Simulation summary

orthorhombic CaNb2O4 (Pbcm) | r2SCAN | density 5.47 g/cm³ | energy above competing phases -80 meV/atom | cohesive energy 6.69 eV/atom
tetragonal Ti4CrBi2 (I4/mcm) | r2SCAN | bulk modulus 72 GPa
CoRu3 (P63/mmc) | r2SCAN | volume 13 Å³/atom
hexagonal Mg3BN3 (P6_3/mmc) | r²SCAN0 | computed band gap 3.6 eV